DFT results

Task: estimate the r2SCAN meta-GGA result for the (100) surface of LaBC (space group I4mm) (8.0 Å film).
Answer: CBM depth below vacuum 1.3 eV

Q: What does HSE06@PBE give for the (100) surface of orthorhombic ZnSiN2 (space group Pna21) (7.9 Å film)?
A: The CBM depth below vacuum is 3.1 eV.